First-principles data

hydroxylated α-Al2O3(0001), with 15.3 bridging OH per nm², band of the O-H stretch of weakly hydrogen-bonded OH bonded to two Al (the higher in wavenumber of 2 such; one mode per cell) at the reacting site before the step O-SiMe3* + AlMe3 → O-AlMe2* + SiMe4 (earlier: SiMe3(NMe2) binds at O-H and loses NMe2 as HNMe2), 1.4 nm² cell by r2SCAN+rVV10 (remark: such values missed their lab check in r2SCAN+rVV10) → harmonic wavenumber 3890 cm-1, harmonic wavenumber with D in place of H 2831 cm-1
adsorbate-free Cu(111), band of the skeletal bend at C bonded to Mo and O (mixed with the skeletal bend at Mo bonded to five C and four Cu; the 3rd highest in wavenumber of 3 such; 3 modes per cell) at the reacting site after the step Mo(CO)6 → Mo(CO)5* + CO*, 0.9 nm² cell by r2SCAN+rVV10 (remark: such values missed their lab check in r2SCAN+rVV10; the product may have lower forms) → harmonic wavenumber (intensity-weighted mean) 356 cm-1
O/W(110) (2×1), 0.5 ML in threefold hollow sites, gain peak (mostly the C-H stretch of CH3 bonded to N; the higher in wavenumber of 2 such) in the infrared difference spectrum (after less before, reacting groups only, field normal to the surface, 20 cm-1 line width) of the step SiMe3(NMe2) → SiMe3* + NMe2*, 1.1 nm² cell by r2SCAN+rVV10 (remark: such values missed their lab check in r2SCAN+rVV10; the product may have lower forms) → harmonic wavenumber 2999 cm-1
2H-WSe2 [P63/mmc], O on Se's site next to a vacancy of W, 2H polytype, at the measured lattice, charge -2, C1 but nearly Cs symmetry, local vibrational mode: the 3rd highest of 3 by r2SCAN meta-GGA (remark: the ground state's spin is unsure; may lie within the host's longitudinal optical band) → harmonic wavenumber 317 cm-1, harmonic wavenumber (72-site cell, one k-point) 322 cm-1
clean Si(111)(2×2) with adatoms, band of the scissor of AsH2 bonded to Si (one mode per cell) at the reacting site after the step AsH3(g) → AsH2* + H* (at an adatom and the nearest rest atom (bare Si and bare Si)), 1.5 nm² cell by DFT (PBEsol) (remark: the product may have lower forms) → harmonic wavenumber 929 cm-1
cubic CaF₂ [Fm3̄m], hydrogen interstitial complexed with interstitial fluorine, charge 0, C3v symmetry, local vibrational mode: the 4th highest of 4, mostly of atoms other than the defect's H and F by r2SCAN meta-GGA (remark: may lie within the host's longitudinal optical band) → harmonic wavenumber 446 cm-1
β-Si₃N₄(0001) covered with NH₂ (6.0 nm⁻²) and NH (6.0 nm⁻²), band of the wag of NH2 bonded to Hf and Si (the 2nd highest in wavenumber of 3 such; one mode per cell) at the reacting site before the step N-HfCl3* + N2H4 → N-HfCl2(NHNH2)* + HCl (earlier: HfCl4 binds at N-H and loses Cl as HCl), 1.5 nm² cell by rev-vdW-DF2 (remark: such values missed their lab check in r2SCAN+rVV10) → harmonic wavenumber 895 cm-1
hydroxylated α-cristobalite SiO₂(101) (single silanols, 4.9 OH/nm²), band of the symmetric C-H stretch of CH3 bonded to C (one mode per cell) at the reacting site after the step Hf-O-H* + ZnEt2 → Hf-O-ZnEt* + C2H6 (earlier: HfCl4 binds at O-H and loses Cl as HCl, then H2O replaces the grafted group's Cl with OH, releasing HCl (three times)), 1.6 nm² cell by rev-vdW-DF2 (remark: such values missed their lab check in r2SCAN+rVV10; the product may have lower forms) → harmonic wavenumber 2918 cm-1
Ge-I, tin substitutional complexed with a nitrogen substitutional, at the measured lattice, charge 0, C3v symmetry, local vibrational mode: the 2nd highest of 2, 2-fold degenerate by HSE06 hybrid DFT → harmonic wavenumber (64-site cell, one k-point) 373 cm-1
hydroxylated monoclinic HfO2(-111), with 2.3 terminal OH and 2.3 bridging OH per nm², band of the bend of OH bonded to two Hf (the 3rd highest in wavenumber of 4 such; one mode per cell) at the reacting site after the step (O)2HfCl2* + H2O → (O)2HfCl(OH)* + HCl (earlier: HfCl4 binds at O-H and loses Cl as HCl, then the grafted group loses Cl as HCl to another O-H), 1.3 nm² cell by r2SCAN+rVV10 (remark: such values missed their lab check in r2SCAN+rVV10; the product may have lower forms) → harmonic wavenumber 787 cm-1, harmonic wavenumber with D in place of H 561 cm-1
Ru(0001), with a quarter layer of O in hcp hollows (2×2), band of the symmetric Ti-O stretch of O bonded to three Ru and Ti (mixed with the Ru-O stretch of O bonded to three Ru and Ti; one mode per cell) at the reacting site after the step TiCl4 → TiCl3* + Cl*, 1.0 nm² cell by rev-vdW-DF2 (remark: such values missed their lab check in r2SCAN+rVV10; the product may have lower forms) → harmonic wavenumber 592 cm-1
α-GaN, interstitial gallium complexed with a boron-on-gallium substitution, charge 0, Cs symmetry, local vibrational mode: the highest of 4, mainly a stretch of N-B by PBEsol at r2SCAN's lattice → harmonic wavenumber 1524 cm-1
ordered Hf₀.₅Zr₀.₅O₂ [Pc], titanium-on-hafnium substitution complexed with a nitrogen-on-oxygen substitution, polar orthorhombic phase, Hf and Zr in alternate (001) planes, charge +3, at a 3-fold site of O, C1 symmetry, local vibrational mode: the only one by HSE06 at r2SCAN's lattice (remark: its lab check passed, but had no case like this) → harmonic wavenumber 1002 cm-1
hafnon (HfO₄Si), hydrogen interstitial complexed with an oxygen monovacancy, charge -2, C1 symmetry, local vibrational mode: the only one by r2SCAN meta-GGA → harmonic wavenumber 1723 cm-1, harmonic wavenumber (96-site cell, one k-point) 1737 cm-1, harmonic wavenumber (D in place of the defect's H) 1227 cm-1
2H-MoS2 [P63/mmc], Se on S's site next to interstitial H, 2H polytype, at the measured lattice, charge 0, C1 symmetry, local vibrational mode: the 3rd highest of 3, a bend or wag of H across its bond to S by DFT (PBEsol) → harmonic wavenumber 447 cm-1
adsorbate-free Ir(111), band of the rock of CH3 bonded to Al and Ir (the lower in wavenumber of 2 such; one mode per cell) at the reacting site before the step Cl* + AlMe2* → AlMe2Cl (earlier: AlMe2Cl monomer dissociates at its bond to Cl), 1.0 nm² cell by rev-vdW-DF2 (remark: such values missed their lab check in r2SCAN+rVV10) → harmonic wavenumber 691 cm-1
bromellite (BeO), hydrogen interstitial complexed with a beryllium monovacancy, charge -1, Cs symmetry, local vibrational mode: the 2nd highest of 3, a bend or wag of H across its bond to O by HSE06 at r2SCAN's lattice (remark: may lie within the host's longitudinal optical band) → harmonic wavenumber 1123 cm-1
4H-CSi, phosphorus-on-carbon substitution complexed with a magnesium-on-silicon substitution, 4H polytype, charge -1, C3v symmetry, local vibrational mode: the 4th highest of 5, mostly of atoms other than the defect's Mg, 2-fold degenerate, in a phonon gap by r2SCAN meta-GGA (remark: its lab check passed, but had no case like this) → harmonic wavenumber 708 cm-1, harmonic wavenumber (²⁶Mg in place of ²⁴Mg at the defect's Mg) 707 cm-1
a-InGaZnO₄ surface at a coverage of 6.9 OH/nm², band of the bend of OH bonded to Ga and In (the 2nd highest in wavenumber of 3 such; one mode per cell) at the reacting site before the step O-H* + O-SiH2(NEt2)* → (O)2SiH2* + HNEt2 (earlier: SiH2(NEt2)2 binds at O-H and loses NEt2 as HNEt2), 1.2 nm² cell by rev-vdW-DF2 (remark: such values missed their lab check in r2SCAN+rVV10; one small patch, and a learned potential made the glass) → harmonic wavenumber 1026 cm-1
cubic O₃Y₂ [Ia3̄], oxygen monovacancy complexed with a nitrogen-on-oxygen substitution, charge +1, C1 symmetry, local vibrational mode: the only one, mainly a stretch of Y-N by r2SCAN meta-GGA (remark: its lab check passed, but had no case like this) → harmonic wavenumber 671 cm-1, harmonic wavenumber (¹⁵N in place of ¹⁴N at the defect's N) 655 cm-1
wurtzite OZn [P6₃mc], zinc monovacancy complexed with a sulfur-on-oxygen substitution, charge -2, Cs symmetry, further mode above the host's phonon bands: the highest of 3, largest on an O with 3 Zn as neighbours by r2SCAN meta-GGA → harmonic wavenumber 650 cm-1
anatase TiO₂(001) bearing 4.7 terminal OH per nm², band of the O-H stretch of hydrogen-bonded OH bonded to Ti (the higher in wavenumber of 2 such; one mode per cell), 1.3 nm² cell by r2SCAN+rVV10 (remark: such values missed their lab check in r2SCAN+rVV10; the real surface's full reconstruction is left out) → harmonic wavenumber 3074 cm-1, harmonic wavenumber with D in place of H 2244 cm-1
alpha-quartz GeO2 [P3121], Al on Ge's site next to P on Ge's site, charge 0, C1 symmetry, local vibrational mode: the 7th highest of 12, in a phonon gap by r2SCAN meta-GGA (remark: its lab check passed, but had no case like this; may lie within the host's longitudinal optical band) → harmonic wavenumber 635 cm-1
zinc-blende InP [F-43m], C on P's site next to P on In's site, charge +1, C3v symmetry, local vibrational mode: the highest of 8 found about its light atoms, mainly a stretch of P-C by RPBE at r2SCAN's lattice (remark: further local modes may be missing) → harmonic wavenumber (64-site cell, one k-point) 661 cm-1